DFT results

Au<sub>2</sub>Y<sub>3</sub> (space group P4/mbm, #127), geometry optimized at the r²SCAN level / HSE06 / mean Fermi velocity v<sub>F</sub>: 2.44 ×10⁵ m/s